Crystal  System  Functional  Remark  Reaction energy of the ligand's uptake [eV]
pristine amorphous Al2O3 surface  reaction AlCl3* + pyridine(g) → AlCl3(py)* (py = pyridine) at a top Al atom (originally bonded to 3 O), 1.11 nm^2 surface supercell  r2SCAN+rVV10  not checked against measurements; a state may be metastable; one patch of a glass that a learned potential made  -1.14